1. Ba2Sb (I4/mmm): r2SCAN crystallographic density Dx 5.035 g cm⁻³, average nearest-neighbour interatomic distance 3.576 angstrom, unit-cell parameter a 5.244 angstrom, cell parameter along the c axis 19.02 angstrom, average nearest-neighbor distance around Sb (CN = 9) 3.711 angstrom; vs measured: density = 5.23 g/cm³ (La2Sb type, X-ray diffraction), a = 5.22, c = 18.46 Å (La2Sb type, X-ray diffraction)
2. CsSnBr2Cl (P4/mmm): r2SCAN crystallographic density Dx 3.897 g cm⁻³, average nearest-neighbour interatomic distance 3.089 angstrom, unit-cell parameter a 5.857 angstrom, cell parameter along the c axis 5.551 angstrom, average nearest-neighbor distance around Cl (CN = 2) 2.775 angstrom
3. Ga3Al3P2As2Sb2 (Pm), m/n superlattice, m = 1, n = 1: PBEsol crystallographic density Dx 4.319 g cm⁻³, average nearest-neighbour interatomic distance 2.441 angstrom, unit-cell parameter a 7.037 angstrom, lattice constant b 4.073 angstrom, cell parameter along the c axis 10.00 angstrom, interaxial angle β in the conventional cell 90.10 degrees
4. NbTaSi2C4 (P3m1), m/n superlattice, m = 1, n = 1: PBEsol crystallographic density Dx 6.441 g cm⁻³, average nearest-neighbour interatomic distance 1.956 angstrom, unit-cell parameter a 3.204 angstrom, cell parameter along the c axis 10.96 angstrom, average nearest-neighbor distance around Ta (CN = 4) 2.071 angstrom, average nearest-neighbor distance around Nb (CN = 4) 2.072 angstrom
5. PtNiFe6 (P4/mmm), m/n superlattice, m = 1, n = 1: PBEsol crystallographic density Dx 10.35 g cm⁻³, average nearest-neighbour interatomic distance 2.468 angstrom, unit-cell parameter a 3.913 angstrom, cell parameter along the c axis 6.167 angstrom, average nearest-neighbor distance around Ni (CN = 8) 2.443 angstrom, average nearest-neighbor distance around Pt (CN = 8) 2.540 angstrom
6. TiTaV2C4 (P2/c), m/n superlattice, m = 2, n = 2: PBE crystallographic density Dx 7.981 g cm⁻³, average nearest-neighbour interatomic distance 2.111 angstrom, unit-cell parameter a 5.243 angstrom, lattice constant b 6.070 angstrom, cell parameter along the c axis 5.254 angstrom, interaxial angle β in the conventional cell 109.5 degrees
7. WMoSi2C4 (P3m1), m/n superlattice, m = 2, n = 2: LDA crystallographic density Dx 7.068 g cm⁻³, average nearest-neighbour interatomic distance 1.914 angstrom, unit-cell parameter a 3.069 angstrom, cell parameter along the c axis 22.11 angstrom, average nearest-neighbor distance around Mo (CN = 4) 2.022 angstrom, average nearest-neighbor distance around W (CN = 4) 2.027 angstrom
8. CoCu (P4/mmm), 3 + 3 superlattice: PBE crystallographic density Dx 8.888 g cm⁻³, average nearest-neighbour interatomic distance 2.489 angstrom, unit-cell parameter a 2.511 angstrom, cell parameter along the c axis 10.88 angstrom, average nearest-neighbor distance around Cu (CN = 12) 2.555 angstrom, average nearest-neighbor distance around Co (CN = 12) 2.504 angstrom
9. Ga2In4Sb3As3 (P-4m2), m/n superlattice, m = 1, n = 1: r2SCAN crystallographic density Dx 5.528 g cm⁻³, average nearest-neighbour interatomic distance 2.635 angstrom, unit-cell parameter a 4.375 angstrom, cell parameter along the c axis 18.66 angstrom, average nearest-neighbor distance around Sb (CN = 4) 2.747 angstrom, average nearest-neighbor distance around As (CN = 4) 2.626 angstrom
10. PtNi6CuFe2Y2 (P-6m2), m/n superlattice, m = 1, n = 1: PBEsol crystallographic density Dx 8.962 g cm⁻³, average nearest-neighbour interatomic distance 2.477 angstrom, unit-cell parameter a 4.932 angstrom, cell parameter along the c axis 7.919 angstrom, average nearest-neighbor distance around Pt (CN = 6) 2.498 angstrom, average nearest-neighbor distance around Cu (CN = 6) 2.405 angstrom
11. Zr2TaTiSi4 (Pm), 1 + 1 superlattice: PBE crystallographic density Dx 6.622 g cm⁻³, average nearest-neighbour interatomic distance 2.550 angstrom, unit-cell parameter a 5.179 angstrom, lattice constant b 3.754 angstrom, cell parameter along the c axis 6.754 angstrom, interaxial angle β in the conventional cell 90.09 degrees
12. Ga4SbPAs2 (Pc), m/n superlattice, m = 2, n = 2: PBEsol crystallographic density Dx 5.178 g cm⁻³, average nearest-neighbour interatomic distance 2.424 angstrom, unit-cell parameter a 6.982 angstrom, lattice constant b 8.102 angstrom, cell parameter along the c axis 6.982 angstrom, interaxial angle β in the conventional cell 109.2 degrees
13. BaSrTi2O6 (P4/mmm), 1 + 1 superlattice: r2SCAN crystallographic density Dx 5.609 g cm⁻³, average nearest-neighbour interatomic distance 2.137 angstrom, unit-cell parameter a 5.591 angstrom, cell parameter along the c axis 3.947 angstrom, average nearest-neighbor distance around Ba (CN = 12) 2.808 angstrom, average nearest-neighbor distance around Sr (CN = 12) 2.779 angstrom
14. ScTaO4 (Cmmm): PBE crystallographic density Dx 6.608 g cm⁻³, average nearest-neighbour interatomic distance 2.011 angstrom, unit-cell parameter a 6.708 angstrom, lattice constant b 6.933 angstrom, cell parameter along the c axis 3.133 angstrom, average nearest-neighbor distance around Ta (CN = 6) 2.010 angstrom
15. In2AgCuS4 (P-4m2), m/n superlattice, m = 1, n = 1: PBEsol crystallographic density Dx 4.949 g cm⁻³, average nearest-neighbour interatomic distance 2.408 angstrom, unit-cell parameter a 3.945 angstrom, cell parameter along the c axis 11.41 angstrom, average nearest-neighbor distance around Cu (CN = 4) 2.291 angstrom, average nearest-neighbor distance around Ag (CN = 4) 2.497 angstrom
16. TiHfO4 (I-4m2), m/n superlattice, m = 1, n = 1: PBE crystallographic density Dx 6.213 g cm⁻³, average nearest-neighbour interatomic distance 1.995 angstrom, unit-cell parameter a 3.907 angstrom, cell parameter along the c axis 10.17 angstrom, average nearest-neighbor distance around Ti (CN = 6) 1.989 angstrom, average nearest-neighbor distance around Hf (CN = 6) 2.073 angstrom; vs measured: TiHfO4 (Pbcn): density = 7.21 g/cm³
17. SnAlZr3Hf3 (R3), m/n superlattice, m = 1, n = 1: r2SCAN crystallographic density Dx 9.252 g cm⁻³, average nearest-neighbour interatomic distance 2.832 angstrom, unit-cell parameter a 7.856 angstrom, cell parameter along the c axis 9.619 angstrom, average nearest-neighbor distance around Zr (CN = 14) 3.229 angstrom, average nearest-neighbor distance around Hf (CN = 14) 3.227 angstrom
18. Hf4CN (P-42_1m), m/n superlattice, m = 2, n = 2: PBE crystallographic density Dx 12.85 g cm⁻³, average nearest-neighbour interatomic distance 2.249 angstrom, unit-cell parameter a 5.379 angstrom, cell parameter along the c axis 6.609 angstrom, average nearest-neighbor distance around N (CN = 6) 2.251 angstrom, average nearest-neighbor distance around C (CN = 6) 2.272 angstrom
19. SnCsBrICl (P4/mmm), m/n superlattice, m = 2, n = 2: PBEsol crystallographic density Dx 4.121 g cm⁻³, average nearest-neighbour interatomic distance 3.108 angstrom, unit-cell parameter a 5.878 angstrom, cell parameter along the c axis 23.04 angstrom, average nearest-neighbor distance around I (CN = 2) 2.947 angstrom, average nearest-neighbor distance around Cl (CN = 2) 2.939 angstrom
20. Ta2VN3 (P-6): PBEsol crystallographic density Dx 12.02 g cm⁻³, average nearest-neighbour interatomic distance 2.042 angstrom, unit-cell parameter a 5.075 angstrom, cell parameter along the c axis 2.817 angstrom, average nearest-neighbor distance around V (CN = 6) 2.074 angstrom
21. TaCo2Al (P4/mmm): PBE crystallographic density Dx 10.49 g cm⁻³, average nearest-neighbour interatomic distance 2.526 angstrom, unit-cell parameter a 2.806 angstrom, cell parameter along the c axis 6.546 angstrom, average nearest-neighbor distance around Ta (CN = 8) 2.672 angstrom
22. VHfLi2 (Pmmm): PBEsol crystallographic density Dx 6.105 g cm⁻³, average nearest-neighbour interatomic distance 2.600 angstrom, unit-cell parameter a 2.998 angstrom, lattice constant b 4.249 angstrom, cell parameter along the c axis 5.196 angstrom, average nearest-neighbor distance around V (CN = 12) 2.925 angstrom
23. SnMnCu2Se2S2 (P-42_1m), m/n superlattice, m = 2, n = 2: PBE crystallographic density Dx 4.848 g cm⁻³, average nearest-neighbour interatomic distance 2.397 angstrom, unit-cell parameter a 5.654 angstrom, cell parameter along the c axis 11.20 angstrom, average nearest-neighbor distance around S (CN = 4) 2.392 angstrom, average nearest-neighbor distance around Se (CN = 4) 2.498 angstrom
24. Ag4ThLa (P6/mmm), m/n superlattice, m = 2, n = 2: r2SCAN crystallographic density Dx 9.312 g cm⁻³, average nearest-neighbour interatomic distance 2.956 angstrom, unit-cell parameter a 4.829 angstrom, cell parameter along the c axis 14.17 angstrom, average nearest-neighbor distance around Th (CN = 14) 3.286 angstrom, average nearest-neighbor distance around La (CN = 14) 3.390 angstrom
25. vacancy-ordered double perovskite SnCs2Br6 (Fm-3m): r2SCAN crystallographic density Dx 4.336 g cm⁻³, average nearest-neighbour interatomic distance 2.909 angstrom, unit-cell parameter a 10.98 angstrom, avg. NN distance (Br) 2.630 angstrom; vs measured: a = 10.77 Å (K2PtCl6 type)
26. PbSnSi4Ge6 (Pmm2), m/n superlattice, m = 1, n = 1: PBEsol crystallographic density Dx 5.075 g cm⁻³, average nearest-neighbour interatomic distance 2.442 angstrom, unit-cell parameter a 4.058 angstrom, lattice constant b 12.20 angstrom, cell parameter along the c axis 5.777 angstrom, average nearest-neighbor distance around Sn (CN = 4) 2.625 angstrom
27. SiGeO4 (Pmma), m/n superlattice, m = 2, n = 2: r2SCAN crystallographic density Dx 2.433 g cm⁻³, average nearest-neighbour interatomic distance 1.640 angstrom, unit-cell parameter a 5.388 angstrom, lattice constant b 5.416 angstrom, cell parameter along the c axis 7.706 angstrom, average nearest-neighbor distance around Si (CN = 4) 1.609 angstrom
28. Nb2CN (P-6m2), m/n superlattice, m = 2, n = 2: r2SCAN crystallographic density Dx 7.859 g cm⁻³, average nearest-neighbour interatomic distance 2.227 angstrom, unit-cell parameter a 3.004 angstrom, cell parameter along the c axis 11.45 angstrom, average nearest-neighbor distance around N (CN = 6) 2.253 angstrom, average nearest-neighbor distance around C (CN = 6) 2.245 angstrom
29. Pt2NiCoFe4 (Pmmm), m/n superlattice, m = 1, n = 1: PBEsol crystallographic density Dx 12.47 g cm⁻³, average nearest-neighbour interatomic distance 2.490 angstrom, unit-cell parameter a 2.621 angstrom, lattice constant b 3.578 angstrom, cell parameter along the c axis 10.38 angstrom, average nearest-neighbor distance around Co (CN = 12) 2.551 angstrom
30. SnGeS3Se (P3m1), m/n superlattice, m = 1, n = 1: PBE+D3(BJ) crystallographic density Dx 4.685 g cm⁻³, average nearest-neighbour interatomic distance 2.534 angstrom, unit-cell parameter a 3.581 angstrom, cell parameter along the c axis 11.70 angstrom, average nearest-neighbor distance around Sn (CN = 6) 2.615 angstrom, average nearest-neighbor distance around Ge (CN = 6) 2.471 angstrom
31. HfZrSn2S4Se4 (P3m1), 2 + 2 superlattice: rev-vdW-DF2 crystallographic density Dx 5.369 g cm⁻³, average nearest-neighbour interatomic distance 2.644 angstrom, unit-cell parameter a 3.744 angstrom, cell parameter along the c axis 48.46 angstrom, average nearest-neighbor distance around Hf (CN = 6) 2.571 angstrom, average nearest-neighbor distance around Zr (CN = 6) 2.585 angstrom
32. Sc2TaNbRu4 (P4/mmm), 1 + 1 superlattice: PBEsol crystallographic density Dx 10.26 g cm⁻³, average nearest-neighbour interatomic distance 2.722 angstrom, unit-cell parameter a 4.447 angstrom, cell parameter along the c axis 6.287 angstrom, average nearest-neighbor distance around Ta (CN = 8) 2.720 angstrom, average nearest-neighbor distance around Nb (CN = 8) 2.726 angstrom